Computed values

Within DFT-PBEsol, the (001) surface of Au5Ag6Sn (Immm) (12.3 Å film) is found to have a vacuum work function of 4.63 eV.
The (10-10) face of intermetallic Y4AuCu2Zn (R-3m) (5.7 Å thick layer) was studied in r²SCAN+SOC, where its density of states within about 0.2 eV of the Fermi energy equals 0.786 states/eV per atom.
The (010) face of Al3As2Sb (Pmn21) (12.4 Å thick layer) was studied in DFT (LDA), where its γ_surf equals 0.73 J m-2.
intermetallic Ti2CrRh (P4/mmm) was studied in PET-OMat-S (machine-learned potential), where its bulk elastic modulus equals 165 GPa.